Computed values

With r²SCAN, we obtain for cobalt manganese telluride (Co<sub>3</sub>MnTe<sub>4</sub>) in P-43m, No. 215 (at a temperature of 300 K) a median free path of the heat carriers of 56 nm, a median v<sub>g</sub> of heat-carrying phonons of 1.5 km s⁻¹ and a median relaxation time τ of the heat carriers of 35 ps.

With r2SCAN+rVV10, we obtain for germanium diphosphide in Pbam, No. 55 (at a temperature of 600 K) a κ<sub>lat</sub> (a axis) of 3.9 W/m·K, a κ<sub>L</sub> along b of 1.3 W/m·K and a lattice thermal conductivity along the c axis of 26 W/m·K.

With r²SCAN, we obtain for Cu3VTe3S in R3m (at 600 K) a third-order force as a percentage of the second-order force for classical thermal displacements of 27, a four-phonon scattering as a percentage of all scattering of heat-carrying phonons of 18 and a tunnelling contribution as a percentage of thermal conductivity of 2.

Calculations on holes in half-Heusler NiErSb in F-43m, No. 216 with r2SCAN + spin-orbit coupling (remark: The undoped crystal's own electrons and holes change the coefficient by 10 μV/K or more up to 10¹⁹ per cm³ at 600 K and up to 10²⁰ at 900 K, and the second set's often at heavier doping and lower temperature too. Those values hang on the gap, and on giving electrons and holes the same relaxation time. In the DFT code and without spin-orbit coupling, HSE06 gives these bands a gap of 0.42 eV) yield a peak relaxation-time-normalized power factor at 300 K of 9.9 ×10¹⁰ W/(m K² s), a peak relaxation-time-normalized power factor at 600 K of 28 ×10¹⁰ W/(m K² s) and a peak relaxation-time-normalized power factor at 900 K of 48 ×10¹⁰ W/(m K² s).

With r2SCAN+rVV10, we obtain for potassium sodium aluminum antimonide (K<sub>6</sub>Na<sub>3</sub>AlSb<sub>4</sub>) in P6<sub>3</sub>/mmc, No. 194 a potassium phonon band centre of 102 cm^-1, a sodium phonon band centre of 131 cm^-1, an aluminum phonon band centre of 259 cm^-1 and an antimony phonon band centre of 82 cm^-1.

With r2SCAN + spin-orbit coupling, we obtain for tungsten molybdenum selenide (WMoSe<sub>4</sub>) in P-6m2, No. 187 (remark: The undoped crystal's own electrons and holes change the coefficient by 10 μV/K or more up to 10¹⁸ per cm³ at 900 K, and the second set's often at heavier doping and lower temperature too. Those values hang on the gap, and on giving electrons and holes the same relaxation time. r2SCAN usually makes a gap too narrow. HSE06 gives these bands a gap of 1.27 eV) an intrinsic a-axis conductivity normalised by the relaxation time τ at 600 K of 0.00093 ×10¹⁸ per Ω m s, an intrinsic a-axis conductivity normalised by the relaxation time τ at 900 K of 0.041 ×10¹⁸ per Ω m s, a σ<sub>cc</sub>/τ at zero doping and T = 600 K of 0.00040 ×10¹⁸ per Ω m s and a σ<sub>cc</sub>/τ at zero doping and T = 900 K of 0.015 ×10¹⁸ per Ω m s.

With r²SCAN, we obtain for bismuth copper molybdenum oxide (BiCuMo<sub>2</sub>O<sub>8</sub>) in P1, No. 1 (remark: signs depend on the cell's orientation) a piezoelectric coefficient d<sub>31</sub> of 2.8 pC/N, a piezoelectric coefficient d<sub>32</sub> of 6.5 pC/N, a piezoelectric coefficient d<sub>33</sub> of -18.0 pC/N, a piezoelectric coefficient d<sub>34</sub> of -2.4 pC/N, a piezoelectric coefficient d<sub>35</sub> of -16.7 pC/N and a piezoelectric coefficient d<sub>36</sub> of -5.4 pC/N.

With r²SCAN, we obtain for Gd4Zr3O12 in P-1 a one-dimensional r.m.s. amplitude of vibration of gadolinium atoms at 0 K of 0.030 Å, a one-dimensional r.m.s. amplitude of vibration of zirconium atoms at 0 K of 0.033 Å and a one-dimensional r.m.s. amplitude of vibration of oxygen atoms at 0 K of 0.055 Å.